Computed values

r2SCAN run on BN (F-43m) finished: strong-absorption onset (α = 10 μm⁻¹) = 9.539 eV, optical reflectance for 589 nm light = 12.32 %, index of refraction at 589 nm = 2.082, 589 nm extinction coefficient = 0.000, index of refraction at 193 nm = 2.308, 193 nm extinction coefficient = 0.000 [experimental value: refractive index = 2.117 (cubic (zincblende), at 589 nm, 300 K)]